Crystal; Symmetry; System; Method; Remark; Result
BiSc2SbSe4Te2; -; 2D sheet, +1% biaxial strain in its plane; WC; doubtful; valence band maximum below the vacuum level 4.49 eV
HgInB2C2; P-3m1, trigonal; -; r²SCAN+rVV10; doubtful: it includes the strain energy of another functional's geometry; formation energy 0.39 eV per atom
calcite-type GaBO3; -; +1.2% biaxial strain in the (0001) plane; GLLB-SC; -; computed band-gap energy 6.48 eV
ordered Cd0.5Hg0.5Br2; P-4m2, tetragonal; +1.5% biaxial strain in the (001) plane; HSE06@PBE; -; computed band-gap energy 2.74 eV
1T-NbTe2; P-3m1, trigonal; -; optB86b-vdW; -; min. optical phonon freq. at Γ (imag. as negative) 108.5 1/cm
WHf2; Cmmm, orthorhombic; -1.2% uniaxial strain along [010]; PBEsol; -; volume 18.9 Å^3/atom
CoCl2; -; 2D sheet, +2.4% biaxial strain in its plane; LDA; without LO-TO splitting; highest optical phonon frequency at Γ 260 1/cm
Sc2LuLaO6; P-3m1, trigonal; -; PBE; -; electron effective mass m* 0.97 m0
ordered Ta0.4Nb0.6C; P-6m2, hexagonal; -; PBEsol; -; formation energy -0.23 eV per atom
HgCd2S2Te; P3m1, trigonal; -; r²SCAN; -; "G_Hill 14.41 GPa; Hill-averaged Young's modulus 39.53 GPa; elastic tensor component C11 76.04 GPa; elastic tensor component C12 41.86 GPa; elastic tensor component C13 36.23 GPa; elastic tensor component C33 81.59 GPa"
D019 Ti3Ga; P63/mmc; +3% shear strain between [11-20] and [0001]; PBEsol; -; "E_strain 2.656 meV atom⁻¹; shear stress τ 1.816 GPa"
CuPt; Pm-3m, cubic; -; PBE; -; "density of states N(E) averaged over approximately EF ± 0.2 eV 1.049 states/eV per atom; average Fermi velocity 3.119 10⁵ m/s"
antifluorite ReK2Br6; Fm-3m, cubic; +2.4% biaxial strain in the (001) plane; HSE06@PBE; not the ground state; net spin moment 0.33 Bohr magnetons per atom
WReS3Se; P3m1; -; LDA; -; net spin moment 0.07 Bohr magnetons per atom
WS3; Imma; -; PBEsol; -; "mass per unit volume 6.180 g/cm³; ⟨dNN⟩ 2.295 Å; cell parameter a 6.711 Å; b-axis length 8.148 Å; c-axis lattice parameter 5.504 Å; mean bond length between the S site and its 2 nearest neighbours 2.314 Å"
Ni3SeO6; R3, rhombohedral; -; PET-OMat-S (machine-learned potential); -; "elastic tensor component C44 74.03 GPa; Poisson's ratio (Voigt–Reuss–Hill average) 0.282; polycrystalline longitudinal sound velocity 6.813 km s⁻¹; polycrystalline transverse sound velocity 3.757 km s⁻¹; Debye characteristic temperature from elastic data 577.5 K"
LuNaO2; I4_1/amd, tetragonal; +0.75% biaxial strain in the (001) plane; PBE; -; "min. optical phonon freq. at Γ (imag. as negative) 92.41 1/cm; ε∞ (isotropic average) 3.647; n_avg (long-wavelength limit, mean over directions) 1.910; double refraction (ne − no) 0.016"
TaRu2Al; P4/mmm; -; PBE; -; "density of states N(E) averaged over approximately EF ± 0.2 eV 0.234 states/eV per atom; average Fermi velocity 4.618 10⁵ m/s"
VCu2Ba2O5; Cmmm, orthorhombic; -; r²SCAN; -; largest on-site spin moment 1.350 μB
Mn4O3F5; Imm2; -; PBE+U; -; volume 12.1 Å^3/atom
AgIn2Sr; P4/mmm, tetragonal; -; PBE; -; "density of states N(E) averaged over approximately EF ± 0.2 eV 0.360 states/eV per atom; average Fermi velocity 6.982 10⁵ m/s"
ordered Sr0.5Ca0.5S; P4/mmm, tetragonal; -; PET-OMat-S (machine-learned potential); -; compression modulus 50 GPa
InCuO; Pma2; -; SevenNet-0 (machine-learned potential); -; formation energy -0.54 eV per atom
MoW5N6; Pmm2, orthorhombic; -; PW91; doubtful: it includes the strain energy of another functional's geometry; formation energy -0.17 eV per atom